Computed values

mBEEF predicts that trigonal MgSr2H6 (P-3m1) (+1% uniaxial strain parallel to [11-20]) has an energy relative to the unstrained cell of 0.251 meV/atom and a uniaxial stress, positive in tension of 0.807 GPa.
MACE-MPA-0 (machine-learned potential) gives BaAgBi (P63/mmc) (+3% biaxial strain in the (11-20) plane) an energy relative to the unstrained cell of 9.634 meV/atom and a mean in-plane stress, positive in tension of 1.436 GPa.
vdW-DF3-opt1 gives trigonal Bi2SbTe3 (P-3m1) (-1.5% uniaxial strain parallel to [0001]) an energy relative to the unstrained cell of 0.957 meV/atom and a uniaxial stress, positive in tension of -0.541 GPa.
PET-OMAD-S (machine-learned potential) gives orthorhombic NiVSi (Pnma) (+2.25% [001]/[100] shear strain) an energy relative to the unstrained cell of 1.834 meV/atom and a shear stress of 2.196 GPa.
PET-MAD-S 1.6 (machine-learned potential) gives hexagonal Hf2CAs (P6_3/mmc) (biaxially strained by +2% in the (0001) plane, cell otherwise fixed) an energy relative to the unstrained cell of 13.60 meV/atom and a mean in-plane stress, positive in tension of 6.690 GPa.
SevenNet-0 (machine-learned potential) predicts that Ta6PdPt (Pm-3) (-0.8% uniaxial strain along [111]) has an energy relative to the unstrained cell of 0.235 meV/atom and a uniaxial stress, positive in tension of -0.533 GPa.
MACE-MPA-0 (machine-learned potential) gives rhombohedral AlCu4 (R-3m) (+5.4% [0001]/[11-20] shear strain) an energy relative to the unstrained cell of 5.129 meV/atom and a shear stress of 2.420 GPa.
OFR2 gives Nb6MnMg (Pm-3) (-1.6% uniaxial strain along [111]) an energy relative to the unstrained cell of 1.207 meV/atom and a uniaxial stress, positive in tension of -1.381 GPa.
r2SCAN meta-GGA gives Ag7Cu (R-3m) (-3% biaxial strain in the (0001) plane) (remark: doubtful) an energy relative to the unstrained cell of 19.44 meV/atom.
HSE06 hybrid DFT predicts that orthorhombic FeLuGe2 (Cmcm) (-3% equibiaxial strain in (001)) has an energy relative to the unstrained cell of 6.879 meV/atom and a mean in-plane stress, positive in tension of -3.009 GPa.
MACE-MPA-0 (machine-learned potential) gives Co3Ni (P63/mmc) (-0.8% uniaxial strain along [1-100]) an energy relative to the unstrained cell of 0.638 meV/atom and a uniaxial stress, positive in tension of -2.361 GPa.
LAK predicts that orthorhombic Sn2MgSrSe4 (Cmmm) (+3% equibiaxial strain in (100)) has an energy relative to the unstrained cell of 14.22 meV/atom and a mean in-plane stress, positive in tension of 2.670 GPa.
r2SCAN meta-GGA gives orthorhombic Sn (elemental tin) (Cmcm) (+3% equibiaxial strain in (001)) an energy relative to the unstrained cell of 17.40 meV/atom, a mean in-plane stress, positive in tension of 2.300 GPa and a density of states within about 0.4 eV of the Fermi level of 0.100 states/eV per atom.
r2SCAN meta-GGA predicts that high tridymite (silicon(IV) oxide) (+1.2% [1-100]/[0001] shear strain) has an energy relative to the unstrained cell of 0.368 meV/atom and a shear stress of 0.591 GPa.
HSEsol predicts that tetragonal Cr2VTa5 (I4/mmm) (biaxially strained by +4.5% in the (110) plane, cell otherwise fixed) has an energy relative to the unstrained cell of 84.41 meV/atom and a mean in-plane stress, positive in tension of 18.10 GPa.
PET-OMat-S (machine-learned potential) gives tetragonal Zn2PdY3 (P4/mmm) (+1.2% uniaxial strain parallel to [001]) an energy relative to the unstrained cell of 0.734 meV/atom and a uniaxial stress, positive in tension of 0.855 GPa.